DFT results

optB88-vdW//r2SCAN+rVV10 predicts that HfCl4 adsorbed on a full inhibitor layer of isopropanol (bound by iPrOH → C3H7O* + ½ H2; 4.0 per nm²) on bare (110) face of tungsten (slab cell with a surface area of 1.48 nm²) (remark: not checked against measurements; it binds more strongly between the inhibitors) has a molecular adsorption energy (negative if bound) of -0.49 eV.